First-principles data

When Mg4Mo2N [I4/mmm] is calculated with TM, the density of states within about 0.2 eV of the Fermi energy is 0.528 states/eV per atom.